Simulation summary

| compound | symmetry | system | functional | remark | result |
|---|---|---|---|---|---|
| alpha-quartz GeO2 | P3_221 | - | GGA-PBEsol | doubtful | mh* (harmonic average over directions) 5.043 m_e |
| GePbN2O | Cm | - | GGA-PBEsol | doubtful | mh* (harmonic average over directions) 1.592 m_e |
| monoclinic Ag2AlInW4O16 | P2 | - | r²SCAN | doubtful | mh* (harmonic average over directions) 5.065 m_e |
| trigonal ZrSSe | P3m1 | two-dimensional structure, 5-layer slab | r²SCAN+D3(BJ) | - | mh* (harmonic average over directions) 0.246 m_e |
| monoclinic Bi4O4I3Br | Pm | - | r²SCAN | - | mh* (harmonic average over directions) 0.896 m_e; frequency of the highest optical mode at Γ in the computed cell 506.1 cm-1; energy of mixing ΔE_mix (reference states: BiOBr and BiOI, both in space group Pnma) 6.827 meV/atom |
| rhombohedral AlVC2 | R3m | - | GGA-PBEsol | - | mh* (harmonic average over directions) 1.325 m_e; G_VRH 63.61 GPa; VRH Young's modulus 170.0 GPa; stiffness matrix element C11 284.7 GPa; stiffness matrix element C12 142.9 GPa |
| monoclinic Bi3SbSeTe5 | Cm | two-dimensional structure, 1 layer thick | LDA | doubtful | mh* (harmonic average over directions) 0.644 m_e |
| monoclinic Li4Ga2AlInO8 | C2 | - | mBJ | - | mh* (harmonic average over directions) 2.148 m_e |
| orthorhombic Bi2S2ICl | Pmn2_1 | - | GLLB-SC | - | mh* (harmonic average over directions) 1.081 m_e |
| tetragonal Cs2FI | P4/mbm | - | BLYP | - | mh* (harmonic average over directions) 0.889 m_e; G_VRH 4.04 GPa; VRH Young's modulus 10.91 GPa; stiffness matrix element C11 18.87 GPa; stiffness matrix element C12 7.30 GPa; stiffness matrix element C13 5.60 GPa |
| monoclinic Li3InCo2O6 | C2/m | - | GGA-PBEsol | doubtful | mh* (harmonic average over directions) 4.192 m_e |
| cubic perovskite CsCdBr3 | Pm-3m | - | rSCAN | doubtful | mh* (harmonic average over directions) 1.242 m_e |